When the recoil ejection of O from the surface of O-modified Al(110) (2.2 O nm⁻² added to the bare surface) (single recoil event of 9.691 eV, outermost O knocked outward at 0° to the surface normal, 3 O-Al bonds to the substrate, 0.90 nm² supercell at 0 K) is calculated with r2SCAN molecular dynamics, the restoring force on the oxygen atom at t = 56.26 fs is 0.44 eV/Å and the restoring force on the oxygen atom at t = 69.23 fs is 0.23 eV/Å.